Simulation summary

* Nb₇Ir intermetallic (I4/mmm, No. 139), using the V₇Ir cell parameters: HSE06 calculated band gap 0.00 eV
* cadmium mercury sulfide CdHg₆S₇ (R3m, No. 160): Stillinger-Weber (force field) bulk modulus 67 GPa
* strontium calcium bismuth sulfide Sr₂Ca₂Bi₂S (I4/mmm, No. 139), under uniaxial strain of -4.5% in the [001] direction, other dimensions fixed: PET-MAD-S 1.6 (machine-learned potential) lowest optical phonon at the zone centre (negative if imaginary) 42.90 cm⁻¹
* strontium hexafluoroplumbate(IV) (R-3, No. 148), using the SrSnF₆ cell parameters: SevenNet-l3i5 (machine-learned potential) (remark: without LO-TO splitting) top optical phonon 496 cm⁻¹